{"compound": "HfCp(NMe2)3 adsorbed on a free monolayer of WS2", "system": "non-dissociative adsorption, θ = 0.72 nm⁻²", "method": "r²SCAN+rVV10", "closest nonbonded contact between adsorbate H and surface S [Å]": 2.76, "maximum change in Hf–C bond length upon adsorption [Å]": -0.056, "maximum change in Hf–N bond length upon adsorption [Å]": 0.021, "maximum change in C–H bond length upon adsorption [Å]": 0.011}